{"compound": "columnar-ordered Y-substituted wurtzite AlN (Y on 25% of cation sites, filled columns parallel to the c axis)", "system": "Al₃₆Y₁₂N₄₈ cell at its equilibrium lattice parameters", "method": "HSE06", "remark": "the same calculation in r2SCAN+rVV10 missed its lab check", "electromechanical coupling kt² [%]": 10.5}
{"compound": "Ca and Ti co-doped wurtzite GaN (4.17% and 4.17% of cation sites, respectively)", "system": "fully relaxed, single Ga₄₄Ca₂Ti₂N₄₈ SQS", "method": "r2SCAN", "remark": "not checked against measurements", "electromechanical coupling kt² [%]": 1.9}
{"compound": "Ca and Hf co-doped wurtzite AlN (16.7% and 16.7% of cation sites, respectively)", "system": "fully relaxed, single Al₃₂Ca₈Hf₈N₄₈ SQS", "method": "HSE06", "remark": "the same calculation in r2SCAN+rVV10 missed its lab check", "electromechanical coupling kt² [%]": 8.8}
{"compound": "wurtzite Al₀.₇₅Sc₀.₂₅N carrying Si on the cation sublattice at 8.33% site occupancy and C on the anion sublattice at 8.33% site occupancy", "system": "fully relaxed, single Al₃₂Sc₁₂Si₄C₄N₄₄ SQS", "method": "LDA", "remark": "the same calculation in r2SCAN+rVV10 missed its lab check", "electromechanical coupling kt² [%]": 21.0}
{"compound": "wurtzite Al0.67Sc0.33N with Ga on 8.33% of the cation sites", "system": "(0001) film at +1% biaxial strain, one quasi-random Al28Sc16Ga4N48 cell", "method": "r2SCAN+rVV10", "remark": "this method missed its lab check", "electromechanical coupling kt² [%]": 25.7}
{"compound": "wz-AlN", "system": "relaxed lattice, no epitaxial constraint", "method": "PBEsol", "remark": "the same calculation in r2SCAN+rVV10 missed its lab check", "electromechanical coupling kt² [%]": 7.6}
{"compound": "Ca and Hf co-doped wurtzite GaN (25% and 25% of cation sites, respectively)", "system": "fully relaxed, single Ga₂₄Ca₁₂Hf₁₂N₄₈ SQS", "method": "LDA", "remark": "not checked against measurements", "electromechanical coupling kt² [%]": 18.4}
{"compound": "wurtzite AlN with La on 33.3% of the cation sites", "system": "(0001) film at -2% biaxial strain, one quasi-random Al32La16N48 cell", "method": "r2SCAN", "remark": "the same calculation in r2SCAN+rVV10 missed its lab check", "electromechanical coupling kt² [%]": 1.2}
{"compound": "Mg and Si co-doped wurtzite AlN (8.33% and 8.33% of cation sites, respectively)", "system": "(0001) film, biaxial strain ε = +1%, one quasi-random cation arrangement in an Al₄₀Mg₄Si₄N₄₈ cell", "method": "LDA", "remark": "the same calculation in r2SCAN+rVV10 missed its lab check", "electromechanical coupling kt² [%]": 10.8}
{"compound": "wurtzite AlN doped with 41.7% Sc on the cation sites", "system": "fully relaxed, single Al₂₈Sc₂₀N₄₈ SQS", "method": "PBEsol", "remark": "the same calculation in r2SCAN+rVV10 missed its lab check; functionals disagree widely", "electromechanical coupling kt² [%]": 34.2}
{"compound": "wurtzite Al0.75Sc0.25N with La on 16.7% of the cation sites", "system": "(0001) film at -1% biaxial strain, one quasi-random Al28Sc12La8N48 cell", "method": "LDA", "remark": "the same calculation in r2SCAN+rVV10 missed its lab check", "electromechanical coupling kt² [%]": 10.8}
{"compound": "Ca and Ti co-doped wurtzite AlN (25% and 25% of cation sites, respectively)", "system": "fully relaxed, single Al₂₄Ca₁₂Ti₁₂N₄₈ SQS", "method": "LDA", "remark": "the same calculation in r2SCAN+rVV10 missed its lab check", "electromechanical coupling kt² [%]": 15.8}
{"compound": "wurtzite Al₀.₇₅Sc₀.₂₅N doped with 12.5% Lu on the cation sites", "system": "fully relaxed, single Al₃₀Sc₁₂Lu₆N₄₈ SQS", "method": "r2SCAN", "remark": "the same calculation in r2SCAN+rVV10 missed its lab check", "electromechanical coupling kt² [%]": 20.9}
{"compound": "Zn and W co-doped wurtzite GaN (6.25% and 2.08% of cation sites, respectively)", "system": "fully relaxed, single Ga₄₄Zn₃WN₄₈ SQS", "method": "PBEsol", "remark": "not checked against measurements", "electromechanical coupling kt² [%]": 1.4}
{"compound": "Li and Si co-doped wurtzite AlN (4.17% and 8.33% of cation sites, respectively)", "system": "fully relaxed, single Al₄₂Si₄Li₂N₄₈ SQS", "method": "PBEsol", "remark": "the same calculation in r2SCAN+rVV10 missed its lab check", "electromechanical coupling kt² [%]": 7.5}
{"compound": "wz-BeO", "system": "relaxed lattice, no epitaxial constraint", "method": "r2SCAN", "remark": "not checked against measurements", "electromechanical coupling kt² [%]": 0.2}
{"compound": "wurtzite GaN doped with 8.33% Y on the cation sites", "system": "fully relaxed, single Ga₄₄Y₄N₄₈ SQS", "method": "HSE06", "remark": "not checked against measurements", "electromechanical coupling kt² [%]": 3.6}
{"compound": "wurtzite AlN with Ga on 16.7% of the cation sites and Y on 16.7% of the cation sites", "system": "stress-free, one quasi-random Al32Ga8Y8N48 cell", "method": "r2SCAN", "remark": "the same calculation in r2SCAN+rVV10 missed its lab check", "electromechanical coupling kt² [%]": 8.1}
{"compound": "wurtzite AlN with Sc on 41.7% of the cation sites, with the dopants filling adjacent basal planes in turn", "system": "stress-free, Al28Sc20N48 cell", "method": "r2SCAN", "remark": "the same calculation in r2SCAN+rVV10 missed its lab check", "electromechanical coupling kt² [%]": 10.0}
{"compound": "wurtzite AlN alloyed with La at 25% of cation sites, where La-containing and La-free basal cation planes alternate", "system": "Al₃₆La₁₂N₄₈ cell at its equilibrium lattice parameters", "method": "LDA", "remark": "the same calculation in r2SCAN+rVV10 missed its lab check", "electromechanical coupling kt² [%]": 2.7}
{"compound": "wurtzite GaN doped with 50% Gd on the cation sites", "system": "fully relaxed, single Ga₂₄Gd₂₄N₄₈ SQS", "method": "r2SCAN+rVV10", "remark": "not checked against measurements", "electromechanical coupling kt² [%]": 15.5}
{"compound": "wurtzite GaN in which Zn replaces 6.25% of the cations and 2.08% of the N sites are left vacant for charge compensation", "system": "fully relaxed, single Ga₄₅Zn₃N₄₇ SQS", "method": "HSE06", "remark": "not checked against measurements", "electromechanical coupling kt² [%]": 1.8}
{"compound": "wurtzite ZnO doped with 8.33% Cd on the cation sites", "system": "fully relaxed, single Zn₄₄Cd₄O₄₈ SQS", "method": "r2SCAN+rVV10", "remark": "not checked against measurements", "electromechanical coupling kt² [%]": 9.3}
{"compound": "wurtzite AlN with Y on 8.33% of the cation sites", "system": "stress-free, one quasi-random Al44Y4N48 cell", "method": "LDA", "remark": "the same calculation in r2SCAN+rVV10 missed its lab check", "electromechanical coupling kt² [%]": 10.5}